compound & space group & case & method & remark & result \\
\hline
Co2NiCuAl4 & Amm2 & point defect In_Al (site 1 of 2), 1 in 16 & DFT (PBEsol) & - & DOS within ~0.4 eV of EF 0.512 states/eV per atom \\
VW2TaS8 & P3m1 & neutral V interstitial, 36-atom cell & r2SCAN+D3(BJ) & - & DOS within ~0.4 eV of EF 0.392 states/eV per atom; spin polarization near EF -2.04 %; M_tot per cell 7.934 μB; largest local spin magnetic moment μ_spin 2.774 μB \\
BeCdHgTe3(010) & Cm & 4.3 Å film & HISS+SOC & - & valence band maximum below the vacuum level 5.9 eV \\
CoCu & R-3m & (11-20) surface, 5.0 Å film & r2SCAN+rVV10 & doubtful & spin polarization near EF -38.60 % \\
MnPdP(100) & P4/nmm & 9.1 Å film & DFT (r2SCAN) & - & average nearest-neighbor distance ⟨dNN⟩ 2.344 angstrom; distance between the top and bottom atomic planes of the slab 7.998 angstrom; minimum nearest-neighbour distance 2.318 angstrom \\
Ti5Sb(100) & Cmmm & 12.0 Å film & DFT-LDA & - & theoretical bandgap 0.0 eV \\
TeSe2 & C2 & atomically thin sheet, 1 layer & G0W0+BSE & - & exciton binding energy (lowest direct state) 0.989 eV; excitation energy of the lowest-lying bright excitonic state 2.538 eV \\
RuBi2 & Pnnm & - & DFT (r2SCAN) & - & elastic Debye temperature θD 265.0 K \\
BaCaGa & P4/nmm & (101) surface, 4.3 Å film & vdW-DF3-opt2 & - & vacuum work function 2.6 eV \\
Ni3CuAl4 & Pmmm & point defect Au_Cu, 1 in 4 & DFT (r2SCAN) & - & cell length a 2.905 angstrom; b 4.099 angstrom; c 8.201 angstrom; mean dopant–neighbour distance over the 14 closest atoms 2.732 angstrom; relative variation of the volume per atom 1.761 % \\
ordered W0.5Mo0.5 & - & (111) slab, about 7 Å thick & hybrid DFT (HSE06) & - & theoretical bandgap 0.0 eV \\
SrCaMg2Zn2Ge4 & C222 & - & vdW-DF-C09 & - & DOS within ~0.4 eV of EF 0.323 states/eV per atom \\
PdIn2 & Fddd & - & BEEF-vdW & - & DOS within ~0.4 eV of EF 0.362 states/eV per atom \\
Fr2GeP2 & Ibam & - & GAM & - & theoretical largest Eg near the Fermi energy 1.084 eV; theoretical HOMO-LUMO gap 1.084 eV \\
Nb2MoWSe8 & Pm & - & GFN1-xTB (tight binding) & doubtful: it relaxed to a cell whose proportions differ from the given one's by over 8% & DOS within ~0.4 eV of EF 0.581 states/eV per atom; energy relative to the composition-weighted average of NbMoSe4 and NbWSe4 in their R3m forms -1.027 meV atom⁻¹ \\
Ti4AgZn & - & (110) slab, about 8 Å thick, with Au for the outermost Ag & DFT (r2SCAN) & - & total magnetic moment per atom 0.4 Bohr magnetons per atom \\
Ru3RhAl4 & P4/mmm & - & DFT (r2SCAN) & - & cell length a 2.978 angstrom; c 11.94 angstrom; density 8.062 g/cm^3; average nearest-neighbor distance ⟨dNN⟩ 2.572 angstrom; minimum nearest-neighbour distance 2.560 angstrom \\
TaMo3CN(100) & Imm2 & 4.3 Å film & DFT (r2SCAN) & - & DOS within ~0.2 eV of EF 0.598 states/eV per atom \\
BaSnF6 & Fm-3m & - & hybrid DFT (HSE06) & - & theoretical bandgap 8.1 eV \\
Fr3Bi & - & (110) film, about 10 Å thick, with Li for the outermost Fr & hybrid DFT (HSE06) & doubtful & DOS within ~0.2 eV of EF 0.493 states/eV per atom \\
BaAg10Zn2 & P-1 & neutral point defect v_Ag (site 6 of 6), 26-atom cell & DFT (r2SCAN) & - & mean outward relaxation of the nearest neighbours around the defect -0.014 angstrom; largest displacement of a host atom 0.203 angstrom \\
double perovskite LiLa2SbO6(010) & - & 8.6 Å film & MACE-MPA-0 (machine-learned potential) & - & γ_surf 1.0 J m⁻² \\
ScCr6Ge6 & P6/mmm & (10-11) surface, 11.5 Å film & hybrid DFT (HSE06) & doubtful: the cells may be in different spin or electronic states, so their differences needn't come from the stated change & vacuum work function 4.7 eV \\
CsRbHOCl & Cm & - & N12 & doubtful: it includes the strain energy of another functional's geometry & formation energy per atom -1.5 eV per atom \\
CaRh2GaGe & I4mm & (100) surface, 4.2 Å film & DFT (r2SCAN) & - & vacuum work function 4.1 eV \\
IrRhAu4Zn10 & Cmmm & - & DFT (PBEsol) & - & DOS within ~0.4 eV of EF 0.281 states/eV per atom; energy relative to the composition-weighted average of IrAu2Zn5 and RhAu2Zn5 in their I4/mmm forms 0.055 meV atom⁻¹ \\
Hf3NbC2Si2 & P3m1 & neutral point defect Hf_Nb, 32-atom cell & PBEsol+DMFT & - & largest screened d-shell local moment in the paramagnetic phase 0.111 μB; maximum instantaneous local moment of a d shell 1.696 μB \\
NbPt6Sn & P4/mmm & neutral H interstitial, 32-atom cell & MS-B86bl & - & DOS within ~0.4 eV of EF 0.590 states/eV per atom \\
ordered Si0.5Sn0.5(001) & I2_13 & 7.1 Å film, hydrogen-capped & DFT (r2SCAN) & - & z_max − z_min of the non-H nuclei in the slab 5.308 angstrom; d_min (non-H atoms only) 2.367 angstrom \\
RhTaO4(001) & P2/c & 5.1 Å film & PBEsol+DMFT & - & largest screened d-shell local moment in the paramagnetic phase 0.025 μB; maximum instantaneous local moment of a d shell 1.022 μB \\
TiW2NbO8 & Pmmm & neutral W vacancy (site 1 of 2), 36-atom cell, from the pure elements & OFR2 & doubtful: it includes the strain energy of another functional's geometry & E_form 0.2 eV \\
RbCuO & I4/mmm & - & DFT-LDA & - & theoretical largest Eg near the Fermi energy 1.081 eV; theoretical HOMO-LUMO gap 1.081 eV \\